First-principles data

Eu2 F1 H1 Li2 Te2 in P-4m2, superlattice, 1/1 stacking
functional: PBEsol+U
magnetic moment: 1.8 Bohr magnetons per atom

BaPdAgBi2 in P4/nmm
functional: DFT (r2SCAN)
mean atomic volume: 28 Å^3/atom

Al3 Nb2 Pt3 in Pmmm, superlattice, 1/1 stacking
functional: r2SCAN+SOC
DOS within ~0.4 eV of EF: 0.677 states/eV per atom

Hf1 O2 Ti1 Y6 in P4/mmm, superlattice, 1/1 stacking
functional: BEEF-vdW
DOS within ~0.4 eV of EF: 1.171 states/eV per atom

At4 Cd1 Mg1 in P2221, superlattice, 4/4 stacking
functional: DFT (PBEsol)
formation enthalpy: -0.8 eV/atom

C1 Cu1 In1 Tb1 Y1 in Pmmm, superlattice, 1/1 stacking
functional: MVS
theoretical electronic band gap: 0.0 eV

AlNbO4 in Fd-3m
functional: DFT (LDA)
remark: doubtful: it includes the strain energy of another functional's geometry
formation enthalpy: -3.0 eV/atom

Ga4 S1 Se4 Te1 in Imm2, superlattice, 1/1 stacking
functional: DFT (PBEsol)
harmonic mean of the directional hole effective masses: 0.395 m_0
Voigt–Reuss–Hill shear modulus: 15.20 GPa
E_VRH: 37.91 GPa
maximum zone-centre phonon frequency ω_max of the modelled cell: 380.5 cm^-1
median ħω of optical transitions: 4.868 eV
Hill-averaged Poisson ratio: 0.247

Ta1 Ti1 W2 in P4/mmm, superlattice, 1/1 stacking
functional: TM
mean atomic volume: 16 Å^3/atom

Ca1 Ge1 Ir1 Pt1 Si1 in P21/m, superlattice, 2/2 stacking
functional: hybrid DFT (HSE06)
mean atomic volume: 18 Å^3/atom

C1 Mo1 V1 in P3m1, superlattice, 1/1 stacking
functional: DFT (PBEsol)
formation enthalpy: -0.4 eV/atom

In3 Ni4 Sn3 in P2/m, superlattice, 1/1 stacking
functional: DFT (r2SCAN)
formation enthalpy: -0.1 eV/atom

GdTi2Ir2 in I4/mmm
functional: DFT (r2SCAN)
formation enthalpy: -0.9 eV/atom

As2 Au3 Cs1 K2 in R-3m
functional: PET-OMAD-S+D3(BJ) (machine-learned potential)
Voigt–Reuss–Hill shear modulus: 14.55 GPa
E_VRH: 38.23 GPa
second-order elastic constant C11: 51.74 GPa
second-order elastic constant C12: 22.60 GPa
second-order elastic constant C13: 24.81 GPa
second-order elastic constant C33: 62.28 GPa

CsBaSb in P63/mmc
functional: hybrid DFT (HSE06)
mean atomic volume: 42 Å^3/atom

Ti2W4MnCo in P21/m, 2 + 2 superlattice
functional: DFT (r2SCAN)
DOS within ~0.4 eV of EF: 0.593 states/eV per atom
spin polarization P close to the Fermi level: 13.90 %
maximum local spin moment: 1.492 μ_B

Fe1 Mn1 Ni2 in P4/mmm, superlattice, 1/1 stacking
functional: r2SCAN-L
remark: not the ground state
magnetic moment: 1.5 Bohr magnetons per atom

Ge4 Ti1 Zr1 in F222, superlattice, 1/1 stacking
functional: mBEEF
DOS within ~0.4 eV of EF: 0.361 states/eV per atom

Lu2 Nb1 O8 Ta1 in C2, superlattice, 1/1 stacking
functional: DFT (PBEsol)
static dielectric constant ε0: 21

Hf1 In1 N2 in P4/nmm, superlattice, 4/4 stacking
functional: DFT (r2SCAN)
formation enthalpy: -0.9 eV/atom

Ba2RuNbO6 in Fm-3m
functional: DFT (r2SCAN)
mean atomic volume: 13 Å^3/atom

As1 Ba1 Co2 Ga1 in Cmme, superlattice, 2/2 stacking
functional: DFT (r2SCAN)
remark: doubtful
magnetic moment: 0.0 Bohr magnetons per atom

MoWFe6 in C2/m, 2 + 2 superlattice
functional: DFT (r2SCAN)
remark: doubtful
mean atomic volume: 13 Å^3/atom

Co3 Nb2 Ru1 in R-3m
functional: PET-OMat-S (machine-learned potential)
formation enthalpy: -0.1 eV/atom